We ran GLLB-SC on SnIBr<sub>2</sub> in C2/m and found that its harmonic mean of the directional hole effective masses is 2.923 m₀.

When lead orthogermanate (Pb<sub>2</sub>GeO<sub>4</sub>) in I4/mmm (at 16 GPa) is calculated with mTASK, the harmonic mean of the directional hole effective masses is 0.599 m₀.

When Sr<sub>4</sub>CaSnS<sub>6</sub> in C2/m is calculated with WC (remark: doubtful), the harmonic mean of the directional hole effective masses is 2.242 m₀.

We ran optB88-vdW on Ca<sub>3</sub>Mg<sub>2</sub>Cu<sub>2</sub>As<sub>4</sub> in P-3m1 and found that its harmonic mean of the directional hole effective masses is 0.109 m₀.

We ran HSE06 hybrid DFT on a 2D form of Ge<sub>2</sub>Bi<sub>2</sub>Se<sub>5</sub> (remark: doubtful) and found that its harmonic mean of the directional hole effective masses is 1.030 m₀.

When YOBr in R-3m is calculated with r²SCAN+rVV10, the harmonic mean of the directional hole effective masses is 2.477 m₀.

When C<sub>20</sub>Cl<sub>14</sub>N<sub>4</sub> in P-1 (at 3 GPa) is calculated with WC, the harmonic mean of the directional hole effective masses is 3.186 m₀.

We ran DFT (PBEsol) on barium chromate (BaCrO<sub>4</sub>) in I4<sub>1</sub>/a (at 10 GPa) and found that its harmonic mean of the directional hole effective masses is 1.867 m₀.

When MgZrCoIn in F-43m is calculated with optB86b-vdW, the harmonic mean of the directional hole effective masses is 1.114 m₀, the Hill shear modulus is 47.03 GPa, the polycrystalline Young's modulus (Hill) is 123.4 GPa, the single-crystal elastic constant C11 is 146.5 GPa and the single-crystal elastic constant C12 is 90.77 GPa.

When Cd<sub>3</sub>Bi<sub>2</sub>S<sub>2</sub>Cl<sub>8</sub> in C2/m is calculated with r²SCAN+D3(BJ), the harmonic mean of the directional hole effective masses is 1.799 m₀.

When SiI3F in Pnma (at 4.5 GPa) is calculated with HSE06+D3(BJ) (remark: doubtful), the harmonic mean of the directional hole effective masses is 0.740 m₀.

When IrNTe in P2<sub>1</sub>/c is calculated with vdW-DF2 (remark: doubtful), the harmonic mean of the directional hole effective masses is 0.728 m₀.

Measurements on unstrained SiC (3C, F-43m) find a hole mass of 0.45 m_e. When 3C-silicon carbide in F-43m (+2% biaxial strain in the (111) plane) is calculated with AM05, the harmonic mean of the directional hole effective masses is 0.508 m₀, the strain energy per atom is 14.27 meV per atom and the average in-plane stress (tensile positive) is 10.91 GPa.

When Cs3KRb2O6 in Imm2 is calculated with N12, the harmonic mean of the directional hole effective masses is 2.432 m₀.

When stannite-type CuMn2InSe4 in I-42m (+1% uniaxial strain along [110]) is calculated with r2SCAN meta-GGA, the harmonic mean of the directional hole effective masses is 0.734 m₀, the highest spin moment of any atom is 4.358 Bohr magnetons, the strain energy per atom is 0.403 meV per atom and the uniaxial tensile stress (negative in compression) is 0.528 GPa.

We ran r²SCAN+D3(BJ) on Ge2S3H2 in R-3 (+1.5% biaxial strain in the (0001) plane) (remark: doubtful: two programs disagree under rev-vdW-DF2) and found that its harmonic mean of the directional hole effective masses is 7.579 m₀.